Simulation summary

Calculations on CsSnFBr2 (P21/m, No. 11) (external pressure of 3 GPa) with HSE03+SOC yield a calculated direct band gap of 3.413 eV.
With r2SCAN+SOC, we obtain for NaPS3 (Immm, No. 71) a calculated direct band gap of 1.881 eV.